Computed values

r²SCAN gives B in the core of a Σ7 (0001) twist GB in hexagonal close-packed Ru (interstitial, 0.75 solute atoms per nm²) (remark: the solute changed the boundary's structure) a minimum B-Ru distance of 2.07 Å, a net atomic charge of the B solute from Bader analysis of -0.08 e and a change in grain boundary normal expansion with respect to the clean boundary of 0.06 Å.